Computed values

When MoOF4 adsorbed on non-crystalline Al2O3 with 7.2 surface OH groups per square nanometer (cell footprint 1.11 nm²) is calculated with r2SCAN+rVV10 (remark: one patch of a glass that a learned potential made; the reference surface relaxed to a lower form; the slab has a lower form), the shortest distance from the molecule's F to the surface's Al is 1.79 Å, the shortest distance from the molecule's Mo to the surface's O is 1.92 Å, the shortest distance from the molecule's O to the surface's H is 2.12 Å, the elongation of the molecule's most stretched Mo-F bond on adsorption is 18 % and the net Bader charge of the adsorbed molecule is -0.47 e.